- Fr2RbK3H6 in Cm: HSE06 hybrid DFT (remark: doubtful: it includes the strain energy of another functional's geometry) energy of mixing ΔE_mix (reference states: FrK2H3 and FrRb2H3, both in space group P-3m1) 1.689 meV atom⁻¹